{"compound": "CsRbPdH4", "space_group": "P-4n2", "method": "SCAN", "remark": "doubtful: it includes the strain energy of another functional's geometry", "mixing energy relative to Cs₂PdH₄ and Rb₂PdH₄ in the P42/mnm structure [meV/atom]": 7.250}